Calculated properties

With HISS, we obtain for the N_i–Ti_Hf center in monoclinic HfO2 (total magnetic moment 1 μB for q = -2 and 0 μB for q = -3, metastable configuration at q = -2) (remark: one charge is never the lowest (negative U); the same atoms are lower as another defect) a mass-weighted displacement ΔQ between the charge states (-2/-3) of 5.55 amu^½ Å and a largest displacement of an atom between the charge states (-2/-3) of 0.38 Å.
Calculations on the H_i–Ta_Hf center in HfZrO4 (Pc, #7) (total spin moment of 0 μB in the +2 charge state and 1 μB in the +1 charge state) with HISS (remark: one charge is never the lowest (negative U); the pair isn't bound at some charges) yield a mass-weighted displacement ΔQ between the charge states (+2/+1) of 1.63 amu^½ Å and a largest displacement of an atom between the charge states (+2/+1) of 0.12 Å.
With HISS, we obtain for the Pt_Si–Ge_Si center in c-Si (total spin moment of 1 μB in the +1 charge state and 0 μB in the 0 charge state) (remark: the spin is unsure; the pair isn't bound at some charges) a mass-weighted displacement ΔQ between the charge states (+1/0) of 3.08 amu^½ Å and a largest displacement of an atom between the charge states (+1/0) of 0.20 Å.
Calculations on Tc_Si in α-quartz SiO2 (P3221, #154) (total spin moment of 3 μB in the 0 charge state and 4 μB in the -1 charge state) with HSE yield a mass-weighted displacement ΔQ between the charge states (0/-1) of 4.80 amu^½ Å and a largest displacement of an atom between the charge states (0/-1) of 0.44 Å.
With r²SCAN, we obtain for Rh_Ge in rutile GeO2 (P42/mnm, #136) (total spin moment of 1 μB in the 0 charge state and 0 μB in the -1 charge state) a mass-weighted displacement ΔQ between the charge states (0/-1) of 0.77 amu^½ Å and a largest displacement of an atom between the charge states (0/-1) of 0.05 Å.
Calculations on Ga_P in zinc blende GaP (F-43m, #216) (total spin moment of 1 μB in the -1 charge state and 0 μB in the -2 charge state) with HISS yield a mass-weighted displacement ΔQ between the charge states (-1/-2) of 2.14 amu^½ Å and a largest displacement of an atom between the charge states (-1/-2) of 0.12 Å.
With DD-r2SCAN, we obtain for the Si_C–Mg_Si center in 4H-SiC (on the quasi-cubic site of C and the quasi-cubic site of Si, net spin 0 μB at charge 0 and 1 μB at charge -1) a mass-weighted displacement ΔQ between the charge states (0/-1) of 1.18 amu^½ Å and a largest displacement of an atom between the charge states (0/-1) of 0.15 Å.
Calculations on V_Ti in rutile (TiO2) (total magnetic moment 0 μB for q = -2 and 1 μB for q = -3, metastable configuration at q = -3) with r²SCAN (remark: one charge is never the lowest (negative U); one charge would lose its carrier to a band; depends on the cell's size) yield a mass-weighted displacement ΔQ between the charge states (-2/-3) of 0.62 amu^½ Å and a largest displacement of an atom between the charge states (-2/-3) of 0.03 Å.
With HSE, we obtain for interstitial O near the interface of amorphous ZrO2 on amorphous Al2O3 (3.2 Å into the amorphous ZrO2 from interface 2, bonded to 2 O at charge +2, bonded to 3 Zr at charge -2) (remark: one site in one model; its depth differs with its charge; this method missed its lab check; includes rebonding) a mass-weighted displacement ΔQ between the charge states (+2/+1) of 11.0 amu^½ Å.
With HSE, we obtain for an N vacancy near the interface of Si3N4 on GaN(1-100) (3.5 Å into the amorphous Si3N4 from interface 2, at a site bonded to 3 Si) (remark: one site in one model; the defect moves or rebonds away from this site; this method missed its lab check; includes rebonding) a mass-weighted displacement ΔQ between the charge states (+1/-1) of 11.2 amu^½ Å.
Calculations on the V_Al–Si_Al center in w-AlN (total spin moment of 2 μB in the 0 charge state and 1 μB in the -1 charge state) with HISS yield a mass-weighted displacement ΔQ between the charge states (0/-1) of 1.24 amu^½ Å and a largest displacement of an atom between the charge states (0/-1) of 0.12 Å.
Calculations on Mn_Si in sinoite (Si2N2O) (total spin moment of 4 μB in the -1 charge state and 5 μB in the -2 charge state) with r²SCAN yield a mass-weighted displacement ΔQ between the charge states (-1/-2) of 2.08 amu^½ Å and a largest displacement of an atom between the charge states (-1/-2) of 0.24 Å.
Calculations on N_O in theta-Al2O3 (O site in a shell of 3 Al, mean radius 1.79 Å, charge states 0 and -1 with net moments of 1 μB and 0 μB respectively, the -1 state being metastable) with HISS yield a mass-weighted displacement ΔQ between the charge states (0/-1) of 1.35 amu^½ Å and a largest displacement of an atom between the charge states (0/-1) of 0.14 Å.
With DD-r2SCAN, we obtain for the V_O–Mg_Zn center in wurtzite ZnO (total spin moment of 0 μB in the +2 charge state and 1 μB in the +1 charge state) (remark: one charge is never the lowest (negative U); the pair isn't bound at some charges) a mass-weighted displacement ΔQ between the charge states (+2/+1) of 5.83 amu^½ Å and a largest displacement of an atom between the charge states (+2/+1) of 0.39 Å.
With HSE, we obtain for Si on N's site next to interstitial H in β-Si3N4 (P63/m) (on the N site with 3 Si neighbours at a mean 1.74 Å, net spin 0 μB at charge 0 and 1 μB at charge -1) (remark: one charge is never the lowest (negative U)) a mass-weighted displacement ΔQ between the charge states (0/-1) of 3.59 amu^½ Å and a largest displacement of an atom between the charge states (0/-1) of 1.18 Å.
Calculations on S_Zn in zinc blende ZnS (F-43m, #216) (total spin moment of 0 μB in the +2 charge state and 1 μB in the +1 charge state) with HISS (remark: the spin is unsure) yield a mass-weighted displacement ΔQ between the charge states (+2/+1) of 4.97 amu^½ Å and a largest displacement of an atom between the charge states (+2/+1) of 0.41 Å.
Calculations on N on O's site next to a vacancy of Ga in beta-Ga2O3 (C2/m) (on the Ga site with 4 O neighbours at a mean 1.84 Å and the O site with 3 Ga neighbours at a mean 1.87 Å, net spin 0 μB at charge -2 and 1 μB at charge -3) with HSE (remark: one charge is never the lowest (negative U); the pair isn't bound at some charges) yield a mass-weighted displacement ΔQ between the charge states (-2/-3) of 5.24 amu^½ Å and a largest displacement of an atom between the charge states (-2/-3) of 0.65 Å.
Calculations on H_i near the interfaces of HfO2 with a SiO2 interlayer on Si(001) (2.8 Å into amorphous SiO2 from interface 3 (second SiO2/HfO2 interface), bonded to 1 O at charge +1 and to 1 Si at charge -1) with HSE (remark: one site in one model; its depth differs with its charge; this method missed its lab check; includes rebonding) yield a mass-weighted displacement ΔQ between the charge states (+1/-1) of 7.5 amu^½ Å.
Calculations on Hf-site Zn near the a-HfO2/a-InGa3Zn2O8 interface (0.1 Å from interface 1 in a-InGa3Zn2O8, coordinated by 6 O) with HSE (remark: one site in one model; the glass itself may hold the carrier; includes a wider rearrangement of the stack; involves a charge at which the stack's own anions bond to each other; not converged with the cell's size; this method missed its lab check; includes rebonding) yield a mass-weighted displacement ΔQ between the charge states (+2/+1) of 8.8 amu^½ Å.
Calculations on interstitial O near the interface of SiO2 on Si0.75Ge0.25(001) strained to Si (1.7 Å into the Si0.75Ge0.25 from interface 1, bonded to 3 Si at charge +2, bonded to 2 Si at charge 0) with HSE (remark: one site in one model; a metastable level; its rebonding leaves an atom further out short of a bond; this method missed its lab check; includes rebonding) yield a mass-weighted displacement ΔQ between the charge states (+2/+1) of 9.2 amu^½ Å.
With r²SCAN, we obtain for Co_Ti in tetragonal SrTiO3 (I4/mcm, #140) (total spin moment of 2 μB in the +1 charge state and 1 μB in the 0 charge state) (remark: the same atoms are lower as another defect; the spin is unsure; depends on the cell's size; may include a distortion of the host itself) a mass-weighted displacement ΔQ between the charge states (+1/0) of 2.09 amu^½ Å and a largest displacement of an atom between the charge states (+1/0) of 0.13 Å.
Calculations on H_i near SiO2/4H-SiC on the polar (0001) and (0001̄) faces (model 3) (2.3 Å into the 4H-SiC from interface 2, the C face, (000-1), of 4H-SiC against SiO2, bonded to 1 C at charge +1, bonded to 3 Si at charge -1) with HSE (remark: one site in one model; its depth differs with its charge; this method missed its lab check; includes rebonding) yield a mass-weighted displacement ΔQ between the charge states (+1/-1) of 7.0 amu^½ Å.
With r²SCAN, we obtain for vanadium on a lattice site in diamond (C) (total spin moment of 1 μB in the 0 charge state and 2 μB in the -1 charge state) a mass-weighted displacement ΔQ between the charge states (0/-1) of 0.23 amu^½ Å and a largest displacement of an atom between the charge states (0/-1) of 0.02 Å.